A thin film exposing the (001) face of RhPt3In (thickness ≈ 8 Å, indexed as {110} in the underlying tetragonal cell, Ga substituted for the outermost In) was studied in r2SCAN, where its calculated energy band gap equals 0.00 eV.
the tetragonal Mg2Sc3Cu(110) surface in P4/mmm, No. 123 (9.2 Å thick film) was studied in WC, where its calculated energy band gap equals 0.00 eV.
The (100) surface of Ag2In3 in C2/m (13.5 Å film) was studied in HSE06, where its calculated energy band gap equals 0.00 eV.
Within PBEsol, the orthorhombic NiSi(100) surface in Pmmn, No. 59 (7.4 Å thick film) is found to have a calculated energy band gap of 0.00 eV. Measurements on bulk NiSi (Pnma) find a band gap of 0 eV (metallic, no gap).
Within PBEsol, Li4Nb4S7O in Cm is found to have a calculated energy band gap of 0.80 eV.
Within HSE06, the (101) surface of Y6In3O2 in I4/mmm (13.7 Å film) is found to have a calculated energy band gap of 0.00 eV.
A thin film exposing the (100) face of Nb3W4Mo4 (slab thickness of about 14 Å, indexed in the ordered cell, W atoms nearest the surface replaced with Co) was studied in r2SCAN, where its calculated energy band gap equals 0.00 eV.
The (100) surface of CsRbTlSb in Imm2 (4.6 Å film) was studied in HISS, where its calculated energy band gap equals 1.19 eV.
Within PBE0, monoclinic Sc2TaNbO8 in P2, No. 3 is found to have a calculated energy band gap of 5.96 eV.
Within HSE06, orthorhombic Nb3Mo2Ru in Cmmm, No. 65 is found to have a calculated energy band gap of 0.00 eV.
the tetragonal V8Ru(101) surface in I4/mmm, No. 139 (5.6 Å thick film) was studied in HISS, where its calculated energy band gap equals 0.00 eV.
the tetragonal Ca5Ag4Zn(110) surface in P4/mmm, No. 123 (5.2 Å thick film) was studied in HSE06, where its calculated energy band gap equals 0.00 eV.
Within vdW-DF-cx, the orthorhombic HfRuSi(010) surface in Pnma, No. 62 (4.0 Å thick film) is found to have a calculated energy band gap of 0.00 eV.
Within HSE12s, the cubic Cs2TlMnCl6(110) surface in Fm-3m, No. 225 (14.9 Å thick film) is found to have a calculated energy band gap of 0.00 eV.
Within HSE12s, the tetragonal Y5Cu4Ga(110) surface in P4/mmm, No. 123 (7.3 Å thick film) is found to have a calculated energy band gap of 0.00 eV.
A thin film exposing the (100) face of SrScIn (slab thickness of about 7 Å, indexed in the ordered cell, In atoms nearest the surface replaced with Mg) was studied in LDA, where its calculated energy band gap equals 0.00 eV.